orthorhombic ZnSe in Cmc21, no. 36 by PBE0 -> computed energy gap 3.0 eV; vs experiment: ZnSe (phase not stated): band gap = 2.7 eV (300 K, direct; zincblende and wurtzite not distinguished)
In3Al2Sb5 in Cm, neutral In-on-Al antisite (site 1 of 2), 30-atom cell by PBE0 -> computed maximum gap around the Fermi energy 1.531 eV, computed electronic gap between occupied and empty levels 1.531 eV